Calculated properties

| formula | space group | system | method | remark | isotropic ²⁹Si hyperfine parameter A_iso [MHz] | anisotropic part b of the silicon-29 hyperfine interaction (where A∥ = a + 2b) [MHz] |
|---|---|---|---|---|---|---|
| c-silicon | - | defect pair of a substitutional platinum atom and an interstitial fluorine atom, charge 0, spin 1/2, about Cs symmetry, nucleus: Si with 1 F at 1.85 Å, 1 Pt at 2.25 Å and 2 Si at 2.34 Å, 2.25 Å from the atom with the most spin | HSE | sensitive to the k-mesh; the isotropic part lacks core polarization | 21.2 | -1.24 |
| 4H-silicon carbide | P6_3mc | defect pair of carbon-site boron and an interstitial oxygen atom, 4H polytype, charge +2, spin 1/2, on the quasi-cubic site of C, about Cs symmetry, nucleus: Si with 3 C at 1.84 to 1.86 Å and 1 B at 1.96 Å, 1.96 Å from the atom with the most spin, mean of 2 alike | r2SCAN on HSE06 geometries | the isotropic part lacks core polarization | -22.8 | -17.9 |